First-principles data

tetragonal K$_2$ZrCl$_4$Br$_2$ (#87) by HSE → calculated electronic band gap 4.60 eV
rhombohedral Sr$_4$S$_3$ (#166), (10$\bar{1}$1) face, 3.6-Å-thick slab by HSE → calculated electronic band gap 0.00 eV
tetragonal Pu$_2$Pt$_2$In (#127), (100) face, 11.3-Å-thick slab by GGA-PBEsol (remark: not the ground state) → calculated electronic band gap 0.00 eV
tetragonal TaNb$_7$ (#139) by r2SCAN+SOC → calculated electronic band gap 0.00 eV
monoclinic Be$_2$HgZnSe$_4$ (#8), (010) face, 7.7-Å-thick slab by HSE → calculated electronic band gap 2.76 eV
orthorhombic SrAuAg (#62) by optB88-vdW → calculated electronic band gap 0.00 eV
orthorhombic Rb$_2$AgVSe$_4$ (#70), (100) face, 5.9-Å-thick slab by HISS → calculated electronic band gap 1.28 eV
tetragonal BaMg$_2$AuSi (#107), (100) face, 9.1-Å-thick slab by HSE → calculated electronic band gap 0.00 eV
tetragonal YTi$_2$Rh$_3$ (#123) by HSE → calculated electronic band gap 0.00 eV
tetragonal FePt$_4$Pd (#123), (110) face, 3.9-Å-thick slab by vdW-DF2 → calculated electronic band gap 0.00 eV
GeSbF5 (P1) by LC-ωPBE → calculated electronic band gap 11.05 eV
orthorhombic In$_3$As$_2$Sb (#36) by GGA-PBEsol → calculated electronic band gap 0.00 eV